Q: What does r2SCAN with HSE06 band edges give for a silicon substitutional on antimony (SiSb) in K₂AgSb₃O₉ in Pn3̄ (at the defect's most favorable μ limit) (remark: further charges may be stable)?
A: The formation energy with the Fermi level at midgap is 3.24 eV.

Task: estimate the r2SCAN+rVV10 with HSE06 band edges result for a lithium substitutional on zinc (LiZn) in cesium thulium zinc telluride CsTmZnTe₃ in Cmcm (remark: 4f levels left out).
Answer: charge-state transition level (0/−) referenced to the VBM 0.05 eV and charge-state transition level (0/−) under the CBM 2.04 eV

Task: estimate the r2SCAN result for a neutral silicon vacancy (VSi) in erbium cobalt silicide ErCo₃Si₂ in Imma (Si-rich conditions).
Answer: formation energy before relaxation 3.99 eV

Task: estimate the r2SCAN+rVV10 result for the PdH₂S₄O₁₄ (001) surface in P2₁/c (outermost layer O, subsurface O and O).
Answer: calculated forbidden gap width at the crystal surface 1.38 eV

Task: estimate the r2SCAN with HSE06 band edges result for Sb on In's site in ZnInGaO4 in R3m (in the growth that favours it most) (remark: further charges may be stable).
Answer: formation energy at the VBM for charge state +2 -4.60 eV

Task: estimate the r2SCAN result for a neutral selenium vacancy (VSe) in Sc₂AsSe in P6₃/mmc (Se-rich conditions).
Answer: defect formation energy 4.80 eV

Q: What does r2SCAN+rVV10 with HSE06 band edges give for Zn vacancy in ZnIn2Te3Se in P1 (remark: further charges may be stable)?
A: The charge-state transition level (−/2−) referenced to the VBM is 0.84 eV and the charge-state transition level (−/2−) under the CBM is 0.80 eV.

Q: What does HSE06 give for Wᵢ migration in rhombohedral YOF in R3̄m (q=+2) (remark: In r2SCAN the search met a form with two or more host atoms on other elements' sites, 3.1 eV under the path's top)?
A: The barrier to migration along the (0 0 1) plane is 4.31 eV.

Task: estimate the r2SCAN with HSE06 band edges result for a magnesium substitutional on aluminum (MgAl) in BaAl(BO₃)F₂ in P6̄2c.
Answer: full width at half maximum of the emission band at 300 K for electron capture at charge 0 0.89 eV

Q: What does r2SCAN+rVV10 give for a configurationally random alloy of WSe₁.₇₆₇Te₀.₂₃₃ in P6₃/mmc?
A: The formation energy is -0.54 eV atom⁻¹.

Task: estimate the r2SCAN+rVV10 result for a (101) slab of lanthanum antimonide La₂Sb in I4/mmm (outermost layer a half layer of La, subsurface La and Sb).
Answer: workfunction 2.84 eV

Task: estimate the r2SCAN+rVV10 result for the calcium mercury chloride Ca₃HgCl₈ in R3̄m.
Answer: formation energy -2.28 eV atom⁻¹

Task: estimate the r2SCAN with HSE06 band edges result for a sulfur substitutional on fluorine (SF) in Na₃Ag₃W₂O₆F₆ in R3̄ (remark: further charges may be stable).
Answer: zero-phonon transition energy for electron capture by the q = 0 defect 2.31 eV, relaxation energy E_rel (electron capture, initial charge 0) 0.81 eV, mean phonon energy ħω for electron capture at q = 0 46 meV, classical barrier for nonradiative electron capture in the 0 charge state 0.69 eV, emission maximum assuming radiative electron capture by a center of charge 0 1.50 eV and full width at half maximum of the emission band at 300 K for electron capture at charge 0 0.54 eV

Q: What does r2SCAN+rVV10 with HSE06 band edges give for Ca on Ba's site in Ba2CaAl2P4 in C2/m (in the growth that favours it most)?
A: The formation energy at the VBM for charge state +2 is 0.86 eV and the formation energy at the VBM for charge state 0 is 0.43 eV.

Task: estimate the r2SCAN result for a (111) slab of Mg-Pd-Ag-Ga compound MgPdAgGa in F4̄3m (outermost layer a half layer of Ag, subsurface Mg).
Answer: workfunction 3.82 eV

Q: What does HSE06 give for a (101̄1) slab of strontium calcium oxide Sr₂CaO₃ in P3̄m1 (outermost layer a half layer of Sr, subsurface O and Sr, from the bulk band edges)?
A: The ionization potential is 4.05 eV.